{"compound": "Ag5CuSn2", "space_group": "Pmm2", "method": "DFT-PBEsol", "lattice constant a [Å]": 4.688, "lattice constant b [Å]": 5.808, "lattice constant c [Å]": 5.141, "density [g/cm³]": 9.969, "mean distance to the nearest neighbour [Å]": 2.861}
{"compound": "ZrTiSiGe", "space_group": "Pmmm, orthorhombic", "system": "+3% uniaxial strain along [001]", "method": "DFT-r2SCAN", "lattice constant a [Å]": 3.745, "lattice constant b [Å]": 3.804, "lattice constant c [Å]": 4.889, "density [g/cm³]": 5.717, "mean distance to the nearest neighbour [Å]": 2.669, "shortest distance from Ti to its first shell of neighbours [Å]": 2.669}